DFT results

| Formula | Symmetry | System | Theory | Mean distance from Ni to its 8 nearest neighbours [Å] | Mean distance from Pt to its 8 nearest neighbours [Å] |
|---|---|---|---|---|---|
| Pd2NiPtSi2 | P21/m | 4 + 4 superlattice | r2SCAN | 2.425 | 2.551 |